Computed values

Al$_2$O$_3$/Al$_{0.25}$Ga$_{0.75}$N(0001) interface with a nearby nitrogen vacancy (6.1 Å into the Al0.25Ga0.75N from interface 2, the N face, (000-1), of Al0.25Ga0.75N against Al2O3, at a site bonded to 4 Ga) was studied in HSE (remark: one site in one model), where its total spin magnetic moment (q = +1) equals 0.00 μ_B and its shortest Ga···Ga separation across the vacancy, charge state +1 equals 3.08 Å.